Simulation summary

formula & system & functional & remark & offset of the highest occupied level from that of the polar Pca2_1 film, aligned at the anions [eV] & ΔE_C relative to the polar Pca21 film (aligned at the anions) [eV] \\
\hline
Sr-doped monoclinic Hf0.5Zr0.5O2 (P21/c) with Sr on 3.12% of cation sites and charge-compensating vacancies on 1.56% of O sites & Zr16Hf15SrO63 SQS supercell, one configuration, matched to the polar phase's (111) plane at +3% biaxial strain, own lowest-energy orientation & HSE06 on r²SCAN+rVV10 geometries & not checked against measurements & -0.08 & -0.06 \\
antipolar orthorhombic (Pbca) HfO2 with Sr on 6.25% of the cation sites and compensating vacancies on 3.12% of the O sites & clamped to the polar phase's (111) plane at 0% biaxial strain, in its own lowest orientation, one quasi-random Hf30Sr2O62 cell & HSE06 on r²SCAN+rVV10 geometries & not checked against measurements & -0.08 & 0.52 \\
vacancy-compensated Ga-doped Hf0.5Zr0.5O2 in the antipolar Pbca structure, 12.5% Ga on cation sites, 3.12% V_O on O sites & Hf14Zr14Ga4O62 SQS supercell, one configuration, matched to the polar phase's (001) plane at -2% biaxial strain, own lowest-energy orientation & HSE06 on r²SCAN+rVV10 geometries & not checked against measurements & -0.03 & -0.02 \\
tetragonal (P42/nmc) HfO2 with Sc on 12.5% of the cation sites and compensating vacancies on 3.12% of the O sites & clamped to the polar phase's (001) plane at 0% biaxial strain, in its own lowest orientation, one quasi-random Hf28Sc4O62 cell & HSE06 on r²SCAN+rVV10 geometries & not checked against measurements; the tetragonal cell is distorted, and is tetragonal only on average & -0.07 & 0.42 \\
ZrO2 + 6.25 at.% Ce (cation basis), orthorhombic Pbca, antipolar & Zr30Ce2O64 SQS supercell, one configuration, matched to the polar phase's (001) plane at +3% biaxial strain, own lowest-energy orientation & HSE06 on r²SCAN+rVV10 geometries & not checked against measurements & -0.08 & 0.07 \\
Al-doped polar orthorhombic Hf0.5Zr0.5O2 (Pca2₁) with Al on 6.25% of cation sites and charge-compensating vacancies on 1.56% of O sites & Hf15Zr15Al2O63 SQS supercell, one configuration, matched to the polar phase's (001) plane at +1% biaxial strain, own lowest-energy orientation & HSE06 on r²SCAN+rVV10 geometries & not checked against measurements & -0.01 & 0.02 \\
polar orthorhombic (Pca21) Hf0.5Zr0.5O2 with N on 3.12% of the anion sites and compensating vacancies on 1.56% of the O sites & clamped to the polar phase's (111) plane at -2% biaxial strain, in its own lowest orientation, one quasi-random Hf16Zr16O61N2 cell & HSE06 on r²SCAN+rVV10 geometries & not checked against measurements & 0.02 & 0.00 \\
vacancy-compensated Ba-doped Hf0.5Zr0.5O2 in the antipolar Pbca structure, 3.12% Ba on cation sites, 1.56% V_O on O sites & Zr16Hf15BaO63 SQS supercell, one configuration, matched to the polar phase's (111) plane at -3% biaxial strain, own lowest-energy orientation & HSE06 on r²SCAN+rVV10 geometries & not checked against measurements & -0.06 & 0.06 \\
monoclinic P21/c ZrO2 with 3.12% anion-site N doping and 1.56% of O sites vacant for charge compensation & pseudomorphic to the polar phase's (001) plane biaxially strained by +2%, adopting its own minimum-energy orientation, Zr32O61N2 cell & HSE06 on r²SCAN+rVV10 geometries & not checked against measurements & -0.18 & 0.15 \\
P21/c-phase Hf0.5Zr0.5O2 with an uncompensated oxygen-vacancy concentration of 1.56% of oxygen sites & Hf16Zr16O63 SQS supercell, one configuration, matched to the polar phase's (001) plane at 0% biaxial strain, own lowest-energy orientation & HSE06 on r²SCAN+rVV10 geometries & not checked against measurements & -0.06 & -0.09 \\
P42/nmc-phase ZrO2 whose cation sites are 12.5% Sc and whose O sites are 3.12% vacant, the vacancies compensating the dopant & Zr28Sc4O62 SQS supercell, one configuration, matched to the polar phase's (001) plane at 0% biaxial strain, own lowest-energy orientation & HSE06 on r²SCAN+rVV10 geometries & not checked against measurements & -0.15 & 0.32 \\
(La, Ta) co-doped monoclinic HfO2 (P21/c) with 6.25% La and 6.25% Ta on the cation sites & Hf28La2Ta2O64 SQS supercell, one configuration, matched to the polar phase's (001) plane at 0% biaxial strain, own lowest-energy orientation & HSE06 on r²SCAN+rVV10 geometries & not checked against measurements & -0.01 & -0.07 \\